First-principles data

Formula; Space group; Functional; Remark; Result
BeMnAl₂O₆; P1̄; r²SCAN+U; -; "largest atomic moment 2.62 μB; magnetisation 0.00 T; lead of parallel spins over the best other order -3 meV per magnetic atom"
KEuPt2P2; P-3m1; r2SCAN; the magnetic order is undecided; "largest atomic moment 6.65 μB; magnetisation 0.56 T; size of the spin polarisation at Fermi level 22 %; lead of parallel spins over the best other order 0.0 meV per magnetic atom"
Mn₃O₄(OH)₄; R3m; r²SCAN+U; the magnetic order is undecided; "largest atomic moment 2.54 μB; magnetisation 0.79 T; lead of parallel spins over the best other order 0.0 meV per magnetic atom"
LiNi₃F₁₂; P1; r²SCAN+U; the magnetic order is undecided; "largest atomic moment 0.99 μB; magnetisation 0.07 T; lead of parallel spins over the best other order 0.0 meV per magnetic atom"
Ba₃MoTc₂O₉; P4/mmm; r²SCAN+U; -; "largest atomic moment 1.49 μB; magnetisation 0.00 T"
Ni₄MnO₅; I4/mmm; r²SCAN+U; -; "largest atomic moment 4.14 μB; magnetisation 0.00 T; lead of parallel spins over the best other order -97 meV per magnetic atom"
K₂CoPtF₆; P4/m; r²SCAN+U; -; "largest atomic moment 2.59 μB; magnetisation 0.00 T"
Mn₂VO₆; P4̄2₁m; r²SCAN+U; -; "largest atomic moment 2.67 μB; magnetisation 0.00 T; lead of parallel spins over the best other order -6 meV per magnetic atom"
SrNiIr; Imma; r2SCAN; -; "largest atomic moment 0.30 μB; magnetisation 0.07 T; size of the spin polarisation at Fermi level 4 %; lead of parallel spins over the best other order 5 meV per magnetic atom"
V2Ni3Pt3; R-3m; r2SCAN; -; "largest atomic moment 1.56 μB; magnetisation 0.06 T; size of the spin polarisation at Fermi level 34 %; lead of parallel spins over the best other order -4 meV per magnetic atom"
Cs2TlCrSe3; C2/m; PBE; -; "largest atomic moment 2.77 μB; magnetisation 0.00 T; lead of parallel spins over the best other order -46 meV per magnetic atom"
HfMnSb₂; P3̄m1; r2SCAN; -; "largest atomic moment 4.07 μB; magnetisation 0.53 T; size of the spin polarisation at Fermi level 10 %; lead of parallel spins over the best other order 18 meV per magnetic atom"
MnPdF₄; P2; r²SCAN+U; -; "largest atomic moment 4.20 μB; magnetisation 0.44 T"
CuCr₂Te₃Br; Ima2; r²SCAN+rVV10; -; "largest atomic moment 3.21 μB; magnetisation 0.41 T; size of the spin polarisation at Fermi level 38 %; lead of parallel spins over the best other order 17.7 meV per magnetic atom"
PbFCl-type europium(III) oxychloride; P4/nmm; r2SCAN; -; "largest atomic moment 6.00 μB; magnetisation 1.31 T; size of the spin polarisation at Fermi level 100 %; lead of parallel spins over the best other order 1 meV per magnetic atom"
BaCu₂O₃; Cmmm; r²SCAN+rVV10; -; "largest atomic moment 0.50 μB; magnetisation 0.00 T; lead of parallel spins over the best other order -95 meV per magnetic atom"
Ho₄CoNi₃; Pm; r2SCAN; 4f moments left out; "largest atomic moment 1.29 μB; magnetisation 0.00 T; size of the spin polarisation at Fermi level 0.0 %; lead of parallel spins over the best other order -12 meV per magnetic atom"
HfV₂S₄; P2₁2₁2; r2SCAN; -; "largest atomic moment 2.13 μB; magnetisation 0.00 T; lead of parallel spins over the best other order -272 meV per magnetic atom"
MnCoB; Pnma; r2SCAN; -; "largest atomic moment 3.11 μB; magnetisation 1.84 T; size of the spin polarisation at Fermi level 38 %; lead of parallel spins over the best other order 19 meV per magnetic atom"
Cu₂MnGa; Fm3̄m; r2SCAN; -; "largest atomic moment 3.80 μB; magnetisation 0.88 T; size of the spin polarisation at Fermi level 10 %; lead of parallel spins over the best other order 50 meV per magnetic atom"
manganese tetrafluoride; P4̄2₁m; r²SCAN+U; -; "largest atomic moment 2.35 μB; magnetisation 0.00 T; lead of parallel spins over the best other order -4 meV per magnetic atom"
Cr₂CH₂; P3̄m1; r²SCAN+rVV10; -; "largest atomic moment 1.83 μB; magnetisation 0.00 T; size of the spin polarisation at Fermi level 0.0 %; lead of parallel spins over the best other order -33 meV per magnetic atom"
Rb17Gd5O16; P-1; r2SCAN; the magnetic order is undecided; "largest atomic moment 6.79 μB; magnetisation 0.00 T; lead of parallel spins over the best other order -1 meV per magnetic atom"
LiGdSe₂; R3̄m; r2SCAN; -; "largest atomic moment 6.99 μB; magnetisation 0.00 T; lead of parallel spins over the best other order -1 meV per magnetic atom"
Sc2Mn3Ru; P63/mmc; r2SCAN; the magnetic order is undecided; "largest atomic moment 3.27 μB; magnetisation 0.00 T; size of the spin polarisation at Fermi level 0.0 %; lead of parallel spins over the best other order -226.4 meV per magnetic atom"
Mn₂Au₄ZnAl; P4/mmm; PBE; -; "largest atomic moment 3.85 μB; magnetisation 0.00 T; size of the spin polarisation at Fermi level 0.0 %; lead of parallel spins over the best other order -4 meV per magnetic atom"
MnNiP; F4̄3m; r2SCAN; -; "largest atomic moment 3.62 μB; magnetisation 1.16 T; size of the spin polarisation at Fermi level 100 %"
LuWO₂; Fm3̄m; r2SCAN; -; "largest atomic moment 0.50 μB; magnetisation 0.20 T; size of the spin polarisation at Fermi level 54 %; lead of parallel spins over the best other order 29 meV per magnetic atom"
CeAu₆Sb; Fm3̄m; r2SCAN; -; "largest atomic moment 1.02 μB; magnetisation 0.00 T"
Li₅Fe₃O₈; F222; r²SCAN+U; -; "largest atomic moment 3.95 μB; magnetisation 0.25 T; lead of parallel spins over the best other order -13.6 meV per magnetic atom"
FeSbF₈; C2/m; r2SCAN; -; "largest atomic moment 3.79 μB; magnetisation 0.00 T; lead of parallel spins over the best other order -3 meV per magnetic atom"
Mn₃Cu₃GeAs₂; P6̄2m; r2SCAN; -; "largest atomic moment 3.99 μB; magnetisation 0.00 T; size of the spin polarisation at Fermi level 0.0 %; lead of parallel spins over the best other order -150 meV per magnetic atom"